When WAgCoCu (No. 216) is calculated with r2SCAN (remark: doubtful), the ΔH_f is 0.7 eV/atom.

We ran MS1 on Li3RhH6 (No. 12) (remark: doubtful: it includes the strain energy of another functional's geometry) and found that its ΔH_f is -0.5 eV/atom.

We ran r2SCAN on AlAuB4 (No. 191) and found that its ΔH_f is 0.3 eV/atom.

We ran rSCAN on CsKCd2As2 (No. 156) and found that its ΔH_f is -0.4 eV/atom.

When B2AsBi (No. 160) is calculated with LDA (remark: doubtful: it includes the strain energy of another functional's geometry), the ΔH_f is 0.5 eV/atom.

When Zr3GeO (No. 63) is calculated with SevenNet-l3i5 (machine-learned potential), the ΔH_f is -1.5 eV/atom.

When LiLaNiSi (F-43m) is calculated with MACE-MPA-0 (machine-learned potential), the ΔH_f is -0.4 eV/atom.

When Ca2Co3PdGe2P2 (C2) is calculated with PBEsol, the ΔH_f is -0.7 eV/atom.

When InAl4Sb5 (No. 44) is calculated with PBEsol, the ΔH_f is -0.1 eV/atom.

We ran SOGGA on Sn7Si2C (No. 160) and found that its ΔH_f is 0.5 eV/atom.

When Mg4ZnS4Se (No. 160) is calculated with r2SCAN, the ΔH_f is -1.5 eV/atom.

When cubic CaVO3 (Pm-3m) is calculated with optB88-vdW (remark: doubtful), the ΔH_f is -3.1 eV/atom.

We ran optPBE-vdW on NiPt2Cu4 (No. 160) (remark: doubtful: it includes the strain energy of another functional's geometry) and found that its ΔH_f is 0.0 eV/atom.

We ran HSE06 on SrAg6As2 (No. 123) (remark: doubtful: it includes the strain energy of another functional's geometry) and found that its ΔH_f is -0.3 eV/atom.

When C4H6N2Te2Ge (Pmmn) is calculated with r²SCAN+D3(BJ), the ΔH_f is 0.1 eV/atom.

We ran SevenNet-l3i5 (machine-learned potential) on NbCr3Al2C2 (No. 156) and found that its ΔH_f is -0.3 eV/atom.